DFT results

Within DFT (r2SCAN), Ge5SiN8 (space group I-4) (+1% biaxial strain in the (001) plane) is found to have an electron band mass of 0.26 mₑ.
Within DFT (LDA), a two-dimensional crystal of ZrPtS2Se2 (+0.75% in-plane biaxial strain) is found to have an electron band mass of 0.39 mₑ.
ordered Mg0.25Zn0.75O (space group No. 38) (ε_biax = -2.4% in the (010) plane) was studied in DFT-PBEsol, where its electron band mass equals 0.22 mₑ.
ordered W0.25Mo0.75S2 (space group No. 25) ((010) plane strained biaxially by +2%, remaining dimensions unchanged) was studied in GFN1-xTB (tight binding) (remark: doubtful: it relaxed to a cell whose proportions differ from the given one's by over 8%), where its electron band mass equals 0.79 mₑ.